Within r²SCAN+rVV10, TiGePo (No. 139) is found to have a magnetic moment of 0.0 μB/atom.
2H epsilon-gallium monoselenide was studied in rev-vdW-DF2, where its magnetic moment equals 0.0 μB/atom.
Within HSE06+D3, Na9H4F5 (C2/m) is found to have a magnetic moment of 0.0 μB/atom.
TiTl2Rb2O4 (No. 14) was studied in r²SCAN+rVV10, where its magnetic moment equals 0.0 μB/atom.
Mg2NiSn (Fm-3m) was studied in r²SCAN+rVV10, where its magnetic moment equals 0.0 μB/atom.
Mg2P (No. 225) was studied in PBEsol, where its magnetic moment equals 0.0 μB/atom.
TeBr2Cl2 (No. 13) was studied in r²SCAN+rVV10, where its magnetic moment equals 0.0 μB/atom.
γ-VH2 (Fm-3m) was studied in PBEsol, where its magnetic moment equals 0.0 μB/atom.
Within r²SCAN+rVV10, SnPo (No. 164) is found to have a magnetic moment of 0.0 μB/atom.
Within r2SCAN, Sn3Mg5Sr (No. 38) is found to have a magnetic moment of 0.0 μB/atom.
magnesium telluride (No. 216) was studied in r2SCAN, where its magnetic moment equals 0.0 μB/atom.
Co3LuB2 (No. 191) was studied in PBEsol, where its magnetic moment equals 0.0 μB/atom.